{"compound": "PdNiGeSi(010) surface", "space_group": "Pmn2₁, #31", "system": "16.6 Å thick film", "method": "DFT-LDA", "computed energy gap [eV]": 0.00}